| crystal | space group | case | theory | remark | result |
|---|---|---|---|---|---|
| trigonal Sc2AuGa3 | No. 156 | - | WC | - | near-Fermi-level density of states (DOS, window half-width ≈ 0.2 eV) 0.260 states/eV per atom |
| tetragonal Nb3Ta5 | No. 123 | same cell size and shape as V3Ta5 | BLYP | - | near-Fermi-level density of states (DOS, window half-width ≈ 0.2 eV) 1.328 states/eV per atom |
| tetragonal ZrPt6Ag | No. 123 | (001) in-plane biaxial strain of +1.2% | MS-PBEl | - | near-Fermi-level density of states (DOS, window half-width ≈ 0.2 eV) 0.860 states/eV per atom; elastic strain energy 3.657 meV atom⁻¹; average in-plane stress (tensile positive) 3.079 GPa |
| tetragonal V3Ag2 | No. 139 | same cell size and shape as Ti3Ag2 | WC | - | near-Fermi-level density of states (DOS, window half-width ≈ 0.2 eV) 0.979 states/eV per atom |
| trigonal Hf5TaVC3 | No. 156 | - | vdW-DF2 | - | near-Fermi-level density of states (DOS, window half-width ≈ 0.2 eV) 0.643 states/eV per atom; near-E_F spin polarization -6.45 %; largest local magnetic moment (spin contribution) 0.943 Bohr magnetons |
| cubic Rb2HgF6 | No. 225 | - | LDA (VWN) | - | near-Fermi-level density of states (DOS, window half-width ≈ 0.2 eV) 0.949 states/eV per atom |
| NbMo5N3 | P3m1 | - | LDA | - | near-Fermi-level density of states (DOS, window half-width ≈ 0.2 eV) 0.558 states/eV per atom |
| monoclinic MoTiTe4 | No. 10 | same cell size and shape as HfTiTe4 | GAM | - | near-Fermi-level density of states (DOS, window half-width ≈ 0.2 eV) 0.446 states/eV per atom; near-E_F spin polarization 43.57 %; largest local magnetic moment (spin contribution) 1.993 Bohr magnetons |
| trigonal AuPbBi | No. 156 | - | PBEsol | - | near-Fermi-level density of states (DOS, window half-width ≈ 0.2 eV) 0.458 states/eV per atom; average Fermi velocity 9.482 10⁵ m/s |
| orthorhombic RaSr2RhO5 | No. 71 | same cell size and shape as BaSr2RhO5 | HSE06 | doubtful: the k-mesh, or the interpolation on it, may be too coarse | near-Fermi-level density of states (DOS, window half-width ≈ 0.2 eV) 0.108 states/eV per atom |
| monoclinic Ba4RhP | No. 12 | - | r2SCAN | - | near-Fermi-level density of states (DOS, window half-width ≈ 0.2 eV) 0.617 states/eV per atom |
| tetragonal KYNb2O6 | No. 121 | same cell size and shape as KLaNb2O6 | LDA | - | near-Fermi-level density of states (DOS, window half-width ≈ 0.2 eV) 0.372 states/eV per atom |
| rhombohedral MgSn3S2Se2 | No. 166 | - | r2SCAN+rVV10 | - | near-Fermi-level density of states (DOS, window half-width ≈ 0.2 eV) 0.034 states/eV per atom |
| tetragonal Hf3B2 | No. 127 | same cell size and shape as Ta3B2 | AM05 | - | near-Fermi-level density of states (DOS, window half-width ≈ 0.2 eV) 0.787 states/eV per atom |
| rhombohedral Ag2IrBr6 | No. 148 | - | BEEF-vdW | - | near-Fermi-level density of states (DOS, window half-width ≈ 0.2 eV) 1.174 states/eV per atom |
| tetragonal CaCoGe | No. 129 | 9 GPa | LAK | - | near-Fermi-level density of states (DOS, window half-width ≈ 0.2 eV) 0.482 states/eV per atom |
| trigonal TiMoS2Se2 | No. 156 | +3% uniaxial deformation along [11-20], cell otherwise fixed | MGGAC | - | near-Fermi-level density of states (DOS, window half-width ≈ 0.2 eV) 0.266 states/eV per atom |
| tetragonal ScRhSnAl4 | No. 123 | - | MS0 | - | near-Fermi-level density of states (DOS, window half-width ≈ 0.2 eV) 0.343 states/eV per atom |
| cubic MoRuCo4 | No. 216 | - | rMS-RPBEl | - | near-Fermi-level density of states (DOS, window half-width ≈ 0.2 eV) 1.028 states/eV per atom; near-E_F spin polarization -44.68 %; largest local magnetic moment (spin contribution) 1.755 Bohr magnetons |
| tetragonal RhAu3Cu4 | No. 139 | - | HSE06 | - | near-Fermi-level density of states (DOS, window half-width ≈ 0.2 eV) 0.265 states/eV per atom; Voigt–Reuss–Hill shear modulus 41.62 GPa; Young's modulus E in the Hill approximation 114.4 GPa; single-crystal elastic constant C11 218.8 GPa; single-crystal elastic constant C12 97.61 GPa; single-crystal elastic constant C13 143.8 GPa |
| hexagonal NbMnAs | No. 189 | - | HISS | not the ground state | near-Fermi-level density of states (DOS, window half-width ≈ 0.2 eV) 0.336 states/eV per atom; near-E_F spin polarization -6.03 %; largest local magnetic moment (spin contribution) 3.844 Bohr magnetons |
| HfWSe4 | P2/m | - | LDA (VWN) | - | near-Fermi-level density of states (DOS, window half-width ≈ 0.2 eV) 0.535 states/eV per atom |
| orthorhombic ScHfZrTi5 | No. 38 | - | mBEEF | - | near-Fermi-level density of states (DOS, window half-width ≈ 0.2 eV) 0.801 states/eV per atom |
| tetragonal CaZnBiSb | No. 139 | +1% (100) biaxial strain, out-of-plane dimension fixed | r2SCAN | - | near-Fermi-level density of states (DOS, window half-width ≈ 0.2 eV) 0.126 states/eV per atom; elastic strain energy 1.508 meV atom⁻¹; average in-plane stress (tensile positive) 0.857 GPa |